First-principles data

LAK on r2SCAN geometries run on amorphous In-Zn-O with In:Zn = 1:5, Zn atom (bonded to 4 O; 3.96 Å from the defect) at an O vacancy (charge +2; the missing O was bonded to 1 In and 3 Zn; nearest metals Zn at 2.0 Å, Zn at 2.2 Å, Zn at 2.5 Å, In at 2.6 Å and In at 3.3 Å) (remark: such values missed their lab check; a learned potential made the glass) finished: ⁶⁷Zn C_Q = -23.2 MHz
LAK on r2SCAN geometries run on amorphous In-Ga-Zn-O (In:Ga:Zn = 5:1:6), Zn atom (bonded to 4 O at 1.97 to 2.02 Å), quenched structure 6, no defects (remark: such values missed their lab check; a learned potential made the glass) finished: ⁶⁷Zn C_Q = 30.0 MHz